First-principles data

Interstitial Ru in RuAl (Pm-3m) (Ru-Ru dumbbell on Ru's site, oriented about ⟨010⟩) was studied in PBEsol + dilute-defect thermodynamics (remark: not checked against measurements; uses lower magnetic states in which it wasn't relaxed), where its effective (Arrhenius) formation energy at 300 °C (stoichiometric crystal) equals 5.49 eV, its effective (Arrhenius) formation energy at 300 °C (0.2 at.% excess Al) equals 6.07 eV and its effective (Arrhenius) formation energy at 300 °C (0.2 at.% excess Ru) equals 4.92 eV. Within r²SCAN+rVV10, m-phase Hf0.5Zr0.5O2 (P21/c) with a silicon content of 3.12% of all cations (stress-free, one quasi-random Zr16Hf15SiO64 cell) is found to have a mean Bader charge of Si of 3.28 e, a mean Bader charge of Hf of 2.72 e, a mean Bader charge of Zr of 2.68 e and a mean Bader charge of O of -1.36 e. An O atom (neighbours Ga at 1.80 Å (which has 3 O), Zn at 1.94 Å (4 O), Zn at 1.95 Å (4 O); 2.91 Å from the defect) at an O vacancy holding one H (charge +1; as H on metal; the missing O was bonded to 2 Ga and 1 Zn; nearest metals Ga at 1.7 Å, Ga at 1.8 Å, Zn at 3.4 Å, Ga at 3.9 Å and In at 3.9 Å) in amorphous InGaZnO4 with a low mass density of 5.24 g cm⁻³ was studied in HSE06 on r²SCAN geometries (remark: such values missed their lab check; a learned potential made the glass), where its quadrupole coupling C_Q of ¹⁷O equals -5.13 MHz and its field-gradient asymmetry η equals 0.78. IrO2 adsorbed on Ir(111) was studied in optB88-vdW//rev-vdW-DF2 (remark: the same calculation in rev-vdW-DF2 missed its lab check), where its adsorption energy (negative if bound) equals -4.10 eV and its formation energy (against Ir(s), H2O(g) and H2(g)) equals 1.92 eV. Within DD-RSH-CAM, a tungsten substitutional on aluminum in YAG (Y3Al5O12) (#230) (on the 16a site with 6 O neighbours at a mean 1.92 Å) is found to have a distance from the W atom to its nearest neighbour, O (charge 0) of 2.09 Å, a displacement of the W atom from the lattice site (charge 0) of 0.00 Å, a distance from the W atom to its nearest neighbour, O (charge -1) of 2.09 Å, a displacement of the W atom from the lattice site (charge -1) of 0.12 Å, a distance from the W atom to its nearest neighbour, O (charge -2) of 2.09 Å and a displacement of the W atom from the lattice site (charge -2) of 0.30 Å. Within r²SCAN-D4//ωB97X-D3(BJ), F atom loss from gaseous MoF3Cl2 to form MoF2Cl2 (remark: not checked against measurements) is found to have a bond dissociation energy at 0 K of 3.99 eV. Within r²SCAN, an O atom (bonded to 3 In; 3.16 Å from the defect) at an O vacancy holding two H (charge +2; as one H on metal and a hydroxyl; the missing O was bonded to 4 In; nearest metals In at 2.0 Å, In at 2.1 Å, In at 2.7 Å, In at 2.8 Å and In at 3.8 Å) in amorphous In2O3 (remark: not checked against measurements; a learned potential made the glass; without the cell's charged background, about 0.2 eV higher per unit of positive charge; with the core hole its sign may differ) is found to have an initial-state O 1s binding-energy shift (relative to its element's mean in the defect-free film) of 0.41 eV and an initial-state O 1s binding-energy shift (relative to the same atom without the defect) of 0.34 eV. Within r²SCAN-D4//ωB97X-D3(BJ), the gas-phase dissociative electron attachment e⁻ + Ti(OEt) → Ti + OEt⁻ (remark: not checked against measurements; a ground state's spin is unsure) is found to have a thermochemical threshold energy at 0 K of 3.01 eV. Y-doped 180° (010) domain wall (Y on the Hf site) in the polar orthorhombic Pca2_1 phase of Hf0.5Zr0.5O2 (with the tetragonal pattern kept and the polar layers in register, cations ordered in planes that alternate along c, charge -1, defect at (0, 0, 0) of the non-polar parent's cell, one defect per 53 Å² of wall) was studied in HSE06 on r²SCAN+rVV10 geometries (remark: not checked against measurements; the wall is held partway through a step, so it depends on the defects' spacing; uncorrected for its images' field, which can attract the wall), where its binding energy to the wall (positive if they attract) equals 0.081 eV. a freestanding (001)-oriented monoclinic HfO2 (P21/c) thin film with a thickness of 6 cation layers (at +1.5% biaxial strain, bare) was studied in HSE06 on r²SCAN+rVV10 geometries (remark: not checked against measurements; the k-mesh can miss a band edge), where its electron affinity (from the bulk band edge, mean of both faces) equals 2.75 eV. An O atom (in a molecule with no bond to the surface; bonded to C and Si; accepting an H bond from O) of intact adsorbed SiMe3(OEt) on amorphous SiO2 surface with OH at an areal density of 4.1 nm⁻² (coverage 0.69 per nm²) was studied in HSE06 ΔSCF on r²SCAN+rVV10 geometries (remark: its lab check passed, but had no case like this; one small patch, and a learned potential made the glass; the surface is metastable, as it has a lower form), where its core-level O 1s binding energy (from the vacuum level of the adsorbate-free surface, calibrated to one measured line) equals 537.53 eV and its core-level O 1s binding-energy shift (relative to the substrate's own line) equals -0.64 eV. the gas-phase dissociative electron attachment e⁻ + RuF(NH2) → Ru(NH2) + F⁻ was studied in B2GP-PLYP-D3(BJ)//ωB97X-D3(BJ) (remark: not checked against measurements), where its thermochemical threshold energy at 0 K equals 1.64 eV. Within RPBE//rev-vdW-DF2, an EtCp overlayer on the (110) face of molybdenum (1.12 nm² cell) (remark: not checked against measurements; at best metastable in rev-vdW-DF2; a forced packing, past saturation) is found to have a mean formation energy per adsorbate (4.5 per nm², against CH4(g) and H2(g)) of 8.65 eV. Within r²SCAN ΔSCF on r²SCAN+rVV10 geometries, a surface Si atom (bonded to 2 Si and Ge; 0.9 Å below the surface's top heavy atom) of bare Si0.5Ge0.5(100), with buckled dimers (p(2×2)) (remark: one random arrangement of the alloy; less sure, as electrons probably drifted into a level that the hole pulls down) is found to have a core-level Si 2p3/2 binding energy (from the vacuum level, calibrated to one measured line) of 104.28 eV, a core-level Si 2p3/2 binding-energy shift (relative to the substrate's own line) of 0.07 eV and a final-state (screening) part of the Si 2p3/2 shift (relative to the substrate's own line) of -0.32 eV. the wet-etch step in which aqueous HF2⁻ breaks the Si-Ge bond of the SiGe cluster model Si(GeH3)2(OH)-GeH3 (3 further explicit waters, etchant at 1 mol/L, associative path) was studied in r²SCAN-D4/SMD//B3LYP-D4 (remark: this method missed its lab check), where its Gibbs energy of the reactant complex relative to the separated reactants (25 °C) equals 14.1 kJ/mol, its Gibbs energy of the first transition state relative to the separated reactants (Si-F forms and 2 H transfers, 25 °C) equals 46.1 kJ/mol, its Gibbs energy of the first intermediate relative to the separated reactants (adduct, 25 °C) equals 43.9 kJ/mol, its Gibbs energy of the second transition state relative to the separated reactants (Si-Ge breaks, 25 °C) equals 54.0 kJ/mol, its Gibbs energy of the third intermediate relative to the separated reactants (with the bond broken and a new group on the center, 25 °C) equals 51.7 kJ/mol and its Gibbs energy of the fourth transition state relative to the separated reactants (H transfer, 25 °C) equals 49.7 kJ/mol. an adlayer of acac on Sc/Si-terminated ScSi(010) (axes c < a < b) (1.6 nm² cell, acac: acetylacetonate) was studied in optB88-vdW//rev-vdW-DF2 (remark: not checked against measurements; the program warned about an electronic state), where its mean formation energy per adsorbate (3.8 per nm², against CH4(g), H2O(g) and H2(g)) equals 2.19 eV. the 4-formula-unit SrTiO3 perovskite supercell with 1 Al substituted for Ti and 1 F for O (lowest arrangement found, stress-free, space group P4) was studied in PBEsol (remark: not checked against measurements), where its lowest zone-center optical phonon (20-atom cell, no LO-TO splitting) equals 31 cm-1 and its highest zone-center optical phonon (20-atom cell, no LO-TO splitting) equals 829 cm-1. Within r²SCAN+rVV10, an inhibitor layer of CF3COOH (bound by CF3COOH → C2O2F3* + ½ H2) on pristine TiN(100) (1.78 nm² cell, 0.6 molecules per nm²) is found to have a work function of 3.44 eV. The reaction Hf(HCOO)3* + F* → Hf vacancy + HfF(HCOO)3(g) at a top Hf atom (originally bonded to already come out onto the surface, 6.3 Å from its site, and has 6 F) on fluorinated monoclinic HfO2(-111), with 18.3 F per nm² (in a rebuilt form of the surface, 1.31 nm² cell) was studied in HSE06-D3(BJ)//r²SCAN+rVV10 (remark: not checked against measurements; the surface has many rebuilt forms, and lower ones may exist; the surface is metastable, as it has a lower form), where its desorption energy of the etch product equals 3.81 eV. Within r²SCAN+rVV10, a Si atom (in C3H9Si; bonded to 3 C, and to 3 Ru of the surface) of reacted SiMe3Cl (split into C3H9Si (on Ru) and Cl (on Ru)) on pristine Ru(0001) (coverage 0.99 per nm²) (remark: other products may be lower) is found to have a shortest bond length Si-C of 1.89 Å, a longest bond length Si-C of 1.93 Å, a shortest bond length Si-Ru (to the surface) of 2.46 Å, a longest bond length Si-Ru (to the surface) of 2.65 Å and a height above the adsorbate-free surface's top heavy atom of 2.1 Å. Within r²SCAN with HSE06 band edges, Ir on Sn's site in rutile SnO2 (P42/mnm) (remark: such peaks were too low in GaN) is found to have an emission peak if radiative (hole capture at charge 0) of 1.41 eV. Within BEEF-vdW on rescaled rev-vdW-DF2 geometries, substitutional B on the Ta site 3.3 Å below the N-terminated ε-TaN(10-11) surface (B relaxes off the site) (remark: the same calculation in rev-vdW-DF2 missed its lab check on pure metals) is found to have a substitution energy (B taken from gaseous BH3 minus 3/2 H2, Ta returned to solid Ta) of 2.68 eV. Within ωB97M(2)//PBE0-D3(BJ), the gas-phase reaction ZnCl(NHEt) → ZnCl(NH2) + C2H4 (remark: not checked against measurements) is found to have a reaction enthalpy at 298 K of 64.1 kJ/mol. A Ga atom (with a share of the trapped electrons; neighbours O at 1.88, 1.92 and 1.92 Å; nearest metal Ga at 2.56 Å; 1.55 Å from the defect) at an O vacancy (charge 0; the missing O was bonded to 1 In and 2 Ga; nearest metals Ga at 1.5 Å, Ga at 1.6 Å, In at 2.3 Å, Zn at 3.1 Å and Ga at 3.4 Å) in amorphous mixed oxide of indium, gallium and zinc in the atomic proportions 1:1:2 was studied in r²SCAN (remark: not checked against measurements; a learned potential made the glass; with the core hole its sign may differ), where its initial-state Ga 1s binding-energy shift (relative to its element's mean in the defect-free film) equals 0.41 eV and its initial-state Ga 1s binding-energy shift (relative to the same atom without the defect) equals 0.28 eV. Sn on Ge's site next to interstitial H in diamond-cubic Ge (Fd-3m) (net spin 1 μB at charge 0 and 0 μB at charge -1) was studied in HISS (remark: one charge is never the lowest (negative U); this method missed its lab check), where its transition level above valence band (0/-1) equals 0.39 eV and its transition level below conduction band (0/-1) equals 0.67 eV. Within transition-state theory on rev-vdW-DF2//r²SCAN+rVV10, the reaction GeH4(g) → GeH3* + H* (dissociative adsorption) at the two atoms of one dimer (bare Si and bare Si) on clean Si(001)-(2×1) modelled with a four-dimer supercell (1.18 nm² cell) (remark: r2SCAN+rVV10 missed its lab check on barriers) is found to have a log10 of the rate constant of crossing the barrier in s⁻¹ (from the adsorbed state, 800 °C) of 10.6 and a log10 of the rate constant of crossing the barrier in s⁻¹ (from the adsorbed state, 1000 °C) of 10.9. Within HSE06, a sodium substitutional on gallium in α-GaN (charge -1, spin 1/2, about Cs symmetry, nucleus: N with 4 Ga at 1.94 to 1.96 Å, 2.93 Å from the atom with the most spin, mean of 2 alike) is found to have an isotropic ¹⁴N hyperfine coupling a of 4.49 MHz, an axial ¹⁴N hyperfine coupling b (A∥ = a + 2b) of 2.67 MHz, a quadrupole coupling eQVzz/h of ¹⁴N of 0.14 MHz, a field-gradient asymmetry η of 0.60, a net spin on the atom (in its Voronoi cell) of 0.047 electrons and a net s spin on the atom (in its PAW sphere) of 0.002 electrons. The reaction N-H* + Hf(MeCp)2Me(OMe) → N-Hf(MeCp)2(OMe)* + CH4 (Hf(MeCp)2Me(OMe) = methoxo(methyl)bis(methylcyclopentadienyl)hafnium) at a full inhibitor layer of acetylacetone (enol) (bound by Hacac + NH2* → C5H7O2* + NH3; 3.4 per nm²), less one molecule per cell, on a-Si3N4 surface bearing 4.3 NH2 groups and 4.3 NH groups per nm² (1.16 nm² cell) was studied in optB88-vdW//r²SCAN+rVV10 (remark: not checked against measurements; its edge-sharing tetrahedra may be unusually reactive; one patch of a glass that a learned potential made; the slab has a lower form), where its reaction energy (from the separated reactants to the adsorbed products) equals -0.05 eV. *CH3CH(CH3)NCCH3 → *CH3CH(CH3)NCCH2 + *H on the Ni/Si-terminated NiSi(111) facet was studied in RPBE//rev-vdW-DF2 (remark: not checked against measurements), where its reaction energy (each species adsorbed separately) equals 0.21 eV. the electron-impact fragmentation of InH2F gas into the cation InH2⁺ and the atomic anion F⁻ was studied in CCSD(T)//ωB97X-D3(BJ) (remark: not checked against measurements), where its thermochemical threshold energy at 0 K equals 8.46 eV. Within r²SCAN ΔSCF, an O atom (neighbours Ga at 1.85 Å (which has 4 O), Zn at 2.01 Å (4 O), Zn at 2.01 Å (5 O), Zn at 2.03 Å (4 O)) in amorphous mixed oxide of indium, gallium and zinc in the atomic proportions 1:1:4 (defect-free, quenched sample 4) (remark: not checked against measurements; a learned potential made the glass) is found to have a core-level O 1s binding-energy shift (relative to its element's mean in the defect-free film) of 0.59 eV. Within ωB97X-D3(BJ), gaseous WS2⁻ (quartet, anion of: tungsten disulfide) is found to have a Hirshfeld charge on the W atom of 0.03 e, a Hirshfeld charge on each S atom of -0.51 e, a Hirshfeld spin population on the W atom of 2.99 and a Hirshfeld spin population on each S atom of 0.01.